DFT results

Calculations on a neutral S vacancy defect (next to 2 Sn and 1 Ti) in Sn₃TiS₄Se₄ (C2/m) (24-atom cell, from the pure elements) with PBEsol yield a formation enthalpy of 0.96 eV.
Calculations on a neutral Al-on-Ag antisite defect in Ag₃Al (Pm-3m) (32-atom cell, Al-rich) with PBE+D3(BJ) (remark: doubtful: it includes the strain energy of another functional's geometry) yield a formation enthalpy of 0.00 eV.
With LDA, we obtain for a neutral Mn vacancy defect in manganese monoselenide (P-3m1) (36-atom cell, Se-rich) (remark: doubtful: it includes the strain energy of another functional's geometry) a formation enthalpy of -0.48 eV.
With SevenNet-l3i5 (machine-learned potential), we obtain for a neutral Ga vacancy defect (site 2 of 2) in AlGa₂N₃ (P6₃mc) (36-atom cell, from the pure elements) a formation enthalpy of 7.09 eV.
With r2SCAN, we obtain for a neutral Ru vacancy defect (next to 3 Pt and 9 Ru) in PtRu₃ (Imm2) (36-atom cell, Ru-rich) a formation enthalpy of 1.69 eV.
Calculations on a neutral Mo-on-Ru antisite defect in RuMo (P-6m2) (36-atom cell, Mo-rich) with PET-OMat-S (machine-learned potential) yield a formation enthalpy of 0.82 eV.
Calculations on the neutral Sn self-interstitial in SnGe₄SeTe₄ (Cm) (30-atom cell, from the pure elements) with PET-OMAD-S (machine-learned potential) (remark: doubtful: it includes the strain energy of another functional's geometry) yield a formation enthalpy of 1.50 eV.
Calculations on a neutral Au-on-Li antisite (next to 4 Ga and 4 Li) in Li2AuGa (F-43m) (32-atom cell, from the pure elements) with LDA (remark: doubtful: it includes the strain energy of another functional's geometry) yield a formation enthalpy of 0.26 eV.
With PET-MAD-S 1.6 (machine-learned potential), we obtain for a neutral Al-on-In antisite defect (site 3 of 5) in AlGaIn₅N₇ (R3m) (42-atom cell, from the pure elements) a formation enthalpy of -2.97 eV.
With LDA, we obtain for a neutral Sb vacancy defect in tetradymite-type Sb₂SeTe₂ (under +2% of biaxial strain in the (0001) plane, 35-atom cell, from the pure elements) (remark: doubtful: it includes the strain energy of another functional's geometry) a formation enthalpy of 2.13 eV.
Calculations on a neutral Sb vacancy defect in Al₂SbAs (P-4m2) (32-atom cell, from the pure elements) with PBE yield a formation enthalpy of 2.90 eV.
With r2SCAN, we obtain for a neutral Al-on-Hf antisite defect (next to 1 C and 1 N) in Al₂Hf₆CN (C2/m) (30-atom cell, from the pure elements) a formation enthalpy of 1.73 eV.
Calculations on a neutral Zn vacancy defect in wurtzite zinc monosulfide (36-atom cell, Zn-rich) with PET-OMat-S (machine-learned potential) yield a formation enthalpy of 4.06 eV.
Calculations on a neutral Li-on-Sn antisite defect (next to 13 Li and 1 Sn) in Sn₂Li₇ (Cmmm) (36-atom cell, Sn-rich) with PBEsol yield a formation enthalpy of 2.09 eV.
Calculations on a neutral Mo vacancy in HfMo2 (Fd-3m) (24-atom cell, Hf-rich) with PBEsol yield a formation enthalpy of 3.14 eV.
With optB88-vdW, we obtain for the neutral Ge self-interstitial in Ge₃Si (P-1) (32-atom cell, Ge-rich) (remark: doubtful: it includes the strain energy of another functional's geometry) a formation enthalpy of 4.38 eV.
Calculations on a neutral Mo vacancy defect (site 2 of 4) in Mo₄SSe₇ (P3m1) (36-atom cell, from the pure elements) with PBE+D3(BJ) yield a formation enthalpy of 5.37 eV.
With PBEsol, we obtain for a neutral Ti vacancy in Sc3TiN4 (Pm-3m) (32-atom cell, from the pure elements) a formation enthalpy of 4.97 eV.
Calculations on a neutral Ga-on-Se antisite defect in Ga₂SeS (P-3m1) (32-atom cell, from the pure elements) with PBE+D4 (remark: doubtful: it includes the strain energy of another functional's geometry) yield a formation enthalpy of 2.96 eV.
With AM05, we obtain for a neutral Ti-on-Ru antisite defect in Heusler AlRu₂Ti (32-atom cell, from the pure elements) (remark: doubtful: it includes the strain energy of another functional's geometry) a formation enthalpy of 0.55 eV.
Calculations on a neutral O vacancy (site 3 of 5) in monoclinic Y2O3 (C2/m) (30-atom cell, O-rich) with r2SCAN (remark: doubtful: it includes the strain energy of another functional's geometry) yield a formation enthalpy of 6.85 eV.
With LDA, we obtain for a neutral Co vacancy in CoNiSi4 (P4/mmm) (under -1% of biaxial strain in the (001) plane, 24-atom cell, from the pure elements) (remark: doubtful: it includes the strain energy of another functional's geometry) a formation enthalpy of 3.16 eV.
With PET-OMat-S (machine-learned potential), we obtain for a neutral W-on-Ti antisite defect in W₂Ti (Cmmm) (36-atom cell, W-rich) a formation enthalpy of -0.39 eV.
With LDA, we obtain for a neutral W vacancy defect in MoWSe₃Te (P3m1) (24-atom cell, from the pure elements) (remark: doubtful: it includes the strain energy of another functional's geometry) a formation enthalpy of 4.78 eV.